Computed values

mBEEF gives VGeO₄ (110) (I4₁md, No. 109) (4.4-Å-thick slab) (remark: doubtful: it includes the strain energy of another functional's geometry) a surface energy per unit area of 1.0 J/m^2.

hybrid DFT (HSE06) gives Lu₂S₂Te (010) (Immm, No. 71) (5.2-Å-thick slab) a surface energy per unit area of 0.4 J/m^2.

hybrid DFT (HSE06) predicts that TaPt₅ (010) (Cmmm, No. 65) (11.8-Å-thick slab) (remark: doubtful: it includes the strain energy of another functional's geometry) has a surface energy per unit area of 1.6 J/m^2.

HISS gives Nb₂VAu (110) (P4/mmm, No. 123) (11.4-Å-thick slab) (remark: doubtful: it includes the strain energy of another functional's geometry) a surface energy per unit area of 2.1 J/m^2.

hybrid DFT (HSE06) predicts that Zr₅Ru (110) (P4/mmm, No. 123) (4.6-Å-thick slab) (remark: doubtful: it includes the strain energy of another functional's geometry) has a surface energy per unit area of 1.5 J/m^2.

r2SCAN+D3(BJ) predicts that Nb₈V₂Mo (100) (C2/m, No. 12) (15.1-Å-thick slab) has a surface energy per unit area of 3.2 J/m^2.

PET-MAD-S 1.6 (machine-learned potential) predicts that the (11-20) surface of AlBAs2 (R3m) (5.5 Å film) has a surface energy per unit area of 0.7 J/m^2.

PET-MAD-S 1.6+D3(BJ) (machine-learned potential) predicts that HgTl₄S₂ (100) (P1̄, No. 2) (3.9-Å-thick slab) has a surface energy per unit area of 0.3 J/m^2.

DFT (r2SCAN) gives Ti₂Co₃Ga (101̄0) (P3̄m1, No. 164) (3.5-Å-thick slab) (remark: doubtful) a surface energy per unit area of 2.6 J/m^2.

DFT (r2SCAN) gives InAlAsSb (100) (Pmmn, No. 59) (7.5-Å-thick slab) (remark: doubtful: it includes the strain energy of another functional's geometry) a surface energy per unit area of 0.3 J/m^2.

r2SCAN+rVV10 gives Ti₂VSi₂Ge (100) (Cmmm, No. 65) (10.6-Å-thick slab) a surface energy per unit area of 1.8 J/m^2.

SevenNet-l3i5 (machine-learned potential) gives terbium tantalate (010) (C2/c, No. 15) (10.9-Å-thick slab) a surface energy per unit area of 1.2 J/m^2.

hybrid DFT (HSE06) gives YBiSe (100) (P4/nmm, No. 129) (10.6-Å-thick slab) (remark: doubtful: it includes the strain energy of another functional's geometry) a surface energy per unit area of 0.5 J/m^2.

DFT-PBEsol predicts that LaBi₂Sb₂ (100) (Cmcm, No. 63) (4.5-Å-thick slab) has a surface energy per unit area of 0.6 J/m^2.

DFT-PBEsol gives Mg₂ScZn (110) (P4mm, No. 99) (8.9-Å-thick slab) a surface energy per unit area of 1.0 J/m^2.

DFT-PBEsol predicts that the (100) surface of BeCu2Br4 (I-42m) (8.4 Å film) has a surface energy per unit area of 0.1 J/m^2.